* In₄Sb₃As (space group P4̄3m), neutral As_In, cell size N_atoms = 32: vdW-DF-cx total magnetization of the cell 0.001 μ_B, largest local magnetic moment (spin contribution) 0.000 μ_B
* Pb₃Si₂C (space group I4̄m2), neutral Va_Pb (next to 4 Si), cell size N_atoms = 30: r²SCAN mean outward relaxation of the nearest neighbours around the defect -1.128 angstrom, maximum change in position of a host atom 1.205 angstrom
* MnS (space group Fm3̄m), (110) slab, slab thickness = 10.1 Å: GGA-PBEsol (remark: doubtful: it includes the strain energy of another functional's geometry) surface energy 1.0 J m-2
* V₂Al₅ (space group P4/mbm), (100) slab, slab thickness = 13.4 Å: GGA-PBE (remark: doubtful: it includes the strain energy of another functional's geometry) surface energy 1.9 J m-2
* cubic KBH₄ (space group F4̄3m), (110) slab, slab thickness = 7.1 Å: GGA-PBE ionization potential 6.3 eV
* Sn₃PtSe₇S (space group Cm): GGA-PBEsol (remark: doubtful: the gap is so narrow that the bands may be inverted) CBM effective mass 0.53 m_e
* Mg₂Cd₂Te₃Se (space group C2): GGA-PBEsol mean interatomic distance between tellurium and its 4 nearest neighbouring atoms 2.794 angstrom, mean interatomic distance between selenium and its 4 nearest neighbouring atoms 2.625 angstrom
* TiNbN₂ (space group I4₁/amd): GGA-PBEsol V/N 10 Å³/atom
* HfIn (space group Pnma), (010) slab, slab thickness = 4.1 Å: GGA-PBE electronic DOS in a window of about ±0.2 eV centered on the Fermi energy 0.883 states/eV per atom
* MgZn₃S₂Se₂ (space group Fmm2): PBE+D3(BJ) formation energy per atom -0.9 eV/atom
* ZnSnO₃ (space group C2/m), (001) slab, slab thickness = 7.7 Å: GGA-PBE ionization potential 7.7 eV
* InGa₂Sb₃ (space group Cm), (010) slab, slab thickness = 6.7 Å: GGA-PBEsol ionization potential 4.5 eV
* Cd₄Hg₂STe₅ (space group P3m1), neutral Hg_Te (site 4 of 5), 36-atom supercell, referenced to the pure elements: GGA-PBEsol (remark: doubtful: it includes the strain energy of another functional's geometry) defect formation energy 2.4 eV
* BaGe₅ (space group Imma), As_Ge (site 1 of 3), 3.33% As-doped: vdW-DF-cx electronic DOS in a window of about ±0.4 eV centered on the Fermi energy 0.295 states/eV per atom
* In₂PSb (space group P3m1): PET-OMAD-S (machine-learned potential) modulus of rigidity (Hill average) 20.65 GPa, Hill-averaged Young's modulus 54.44 GPa, elastic stiffness c11 78.14 GPa, elastic stiffness c12 39.29 GPa, elastic stiffness c13 28.87 GPa, elastic stiffness c33 99.55 GPa
* Cs2MnF6 (space group Fm-3m), neutral Mn vacancy, 36-atom cell, from the pure elements: GGA-PBEsol defect formation energy 14.4 eV
* ZrTi₃Te₄P₂, neutral Va_Ti (site 3 of 3) in a sheet, 20-atom supercell, referenced to the pure elements: GGA-PBE (remark: doubtful: it includes the strain energy of another functional's geometry) defect formation energy 3.4 eV
* NiSi₂ (space group I4/mcm), neutral Va_Si, 24-atom simulation cell, +0.8% equibiaxial strain parallel to (001): GGA-PBEsol electronic DOS in a window of about ±0.4 eV centered on the Fermi energy 0.326 states/eV per atom
* CdZnSe₂ (space group P3m1), (112̄0) slab, slab thickness = 6.3 Å: HSE06@PBE ionization potential 6.5 eV
* ThCr2Si2-type BaPd₂As₂, (100) slab, slab thickness = 4.5 Å: r²SCAN (remark: doubtful: it includes the strain energy of another functional's geometry) surface energy 0.7 J m-2
* Si3CGe2 (space group Cm), neutral Si vacancy (next to 1 C), 30-atom cell: revPBE electronic DOS in a window of about ±0.4 eV centered on the Fermi energy 0.184 states/eV per atom
* TaNb₅N₆ (space group Pmm2), neutral Va_Nb (site 1 of 3), 24-atom supercell, referenced to the pure elements: SevenNet-l3i5 (machine-learned potential) defect formation energy 3.4 eV
* Mn2As (space group P4/nmm), (100) surface, 8.9 Å film: GGA-PBEsol surface energy 1.7 J m-2
* MoReS₄ (space group Pm): PBE+D3(BJ) incompressibility 56 GPa
* Ga₄AlP₅ (space group Imm2), (100) slab, slab thickness = 5.8 Å: PBE+D4 electron affinity χ 5.1 eV
* Sc₅InN₆ (space group P3̄m1), C_N (site 3 of 3), 1 out of 18: GGA-PBEsol substitution energy 4.1 eV
* YC₆ (space group P6₃/mmc), neutral Va_Y, cell size N_atoms = 42: r²SCAN electronic DOS in a window of about ±0.4 eV centered on the Fermi energy 0.195 states/eV per atom
* rutile GeO₂, P_O, 1 out of 16: GGA-PBEsol total magnetization of the cell 0.999 μ_B, largest local magnetic moment (spin contribution) 0.392 μ_B
* orthorhombic ZnGeN₂, (010) slab, slab thickness = 9.7 Å: GGA-PBE ionization potential 6.0 eV
* In₂Al₂S₃Se (space group Pm): GGA-PBEsol formation energy per atom -0.6 eV/atom
* layered perovskite LiLaTiO₄, (100) slab, slab thickness = 9.4 Å: GGA-PBE ionization potential 5.0 eV
* AuCuIn8 (space group C222): GGA-PBE electronic DOS in a window of about ±0.2 eV centered on the Fermi energy 0.384 states/eV per atom